Computed values

wurtzite AlN (P63mc), Si on N's site, charge +1, 2 unpaired electrons, no free-carrier scattering, 1e20 defects/cm³, averaged over directions by r2SCAN + T-matrix and Boltzmann transport (remark: this method missed its lab check on dopants that give free carriers; the defect's scattering is probably a little low; leaves out scattering by the defect's spin or reorientation) -> lattice thermal conductivity at 300 K (free paths limited by boundaries to 20 nm) 24.4 W/(m K), lattice thermal conductivity at 300 K (free paths limited by boundaries to 100 nm) 43.5 W/(m K), lattice thermal conductivity at 300 K (free paths limited by boundaries to 1000 nm) 61.0 W/(m K)
β-silicon carbide, F<sub>C</sub> center, defect charge +2, spin moment 1 μ<sub>B</sub>, phonon-electron scattering not included by HSE06 (partly with r2SCAN force constants) + T-matrix and Boltzmann transport (remark: the same calculation in r2SCAN missed its lab check on dopants that give free carriers; the defect's scattering is probably a little low; leaves out scattering by the defect's spin or reorientation; may not be converged in the phonon mesh; rough, as it's largely extrapolated to long waves; from a small supercell, whose images affect the defect strongly; rough, as an atom is too loosely held to be harmonic) -> lattice thermal conductivity at 300 K (1e21 defects/cm³) 52.5 W/(m K)
diamond cubic Si (Fd-3m), Se on Si's site, neutral by PBEsol (partly with r2SCAN force constants) + T-matrix and Boltzmann transport (remark: the same calculation in r2SCAN missed its lab check; rough, as it's largely extrapolated to long waves; rough, as its electronic state depends on the k-points; the force constants are rough; sensitive to a small gap between the defect's levels) -> lattice thermal conductivity at 300 K (1e21 defects/cm³) 21.1 W/(m K)
indium gallium zinc oxide (ZnInGaO<sub>4</sub>) (R3m), Mn<sub>Ga</sub> center, ordered structure, neutral charge state, 4 unpaired electrons, defect concentration 1×10²⁰ cm⁻³ by r2SCAN + T-matrix and Boltzmann transport (remark: this method missed its lab check; leaves out scattering by the defect's spin or reorientation; the real, disordered material conducts heat much less well) -> lattice thermal conductivity at 300 K (perpendicular to c) 26.4 W/(m K), lattice thermal conductivity at 300 K (along c) 17.0 W/(m K)
α-alumina, S<sub>O</sub> center, S relaxed into a vacancy–S_i-like complex with q = +4, phonon–electron scattering omitted, directional avg. by PBEsol (partly with r2SCAN force constants) + T-matrix and Boltzmann transport (remark: the same calculation in r2SCAN missed its lab check on dopants that give free carriers; the defect's scattering is probably a little low) -> lattice thermal conductivity at 300 K (1e17 defects/cm³) 36.4 W/(m K), lattice thermal conductivity at 300 K (1e18 defects/cm³) 36.1 W/(m K), lattice thermal conductivity at 300 K (1e19 defects/cm³) 33.7 W/(m K), lattice thermal conductivity at 300 K (1e20 defects/cm³) 22.5 W/(m K), lattice thermal conductivity at 300 K (1e21 defects/cm³) 9.59 W/(m K)
zinc blende indium phosphide, Na<sub>i</sub> center, defect charge +1, carrier-phonon scattering not included by r2SCAN + T-matrix and Boltzmann transport (remark: this method missed its lab check on dopants that give free carriers; the defect's scattering is probably a little low) -> lattice thermal conductivity at 300 K (1e17 defects/cm³) 64.1 W/(m K), lattice thermal conductivity at 300 K (1e18 defects/cm³) 63.3 W/(m K), lattice thermal conductivity at 300 K (1e19 defects/cm³) 56.8 W/(m K), lattice thermal conductivity at 300 K (1e20 defects/cm³) 34.6 W/(m K), lattice thermal conductivity at 300 K (1e21 defects/cm³) 15.8 W/(m K)
monoclinic zirconia, Si<sub>Zr</sub> center, charge state 0, optimized geometry with off-center Si, 1E20 defects/cc, directional average by r2SCAN + T-matrix and Boltzmann transport (remark: this method missed its lab check; the host's anharmonic force constants fit less well than usual) -> lattice thermal conductivity at 300 K (free paths limited by boundaries to 20 nm) 4.35 W/(m K), lattice thermal conductivity at 300 K (free paths limited by boundaries to 100 nm) 6.08 W/(m K), lattice thermal conductivity at 300 K (free paths limited by boundaries to 1000 nm) 7.89 W/(m K)
β-Ga2O3 (C2/m), Si on O's site, threefold (two tetrahedral Ga neighbors) O site, neutral, Si relaxed off the site, 1e20 defects/cm³, axes b < c < a by HSE06 (partly with r2SCAN force constants) + T-matrix and Boltzmann transport (remark: the same calculation in r2SCAN missed its lab check) -> lattice thermal conductivity at 300 K (along a) 10.1 W/(m K), lattice thermal conductivity at 300 K (along b) 15.3 W/(m K), lattice thermal conductivity at 300 K (perpendicular to a and b) 13.6 W/(m K)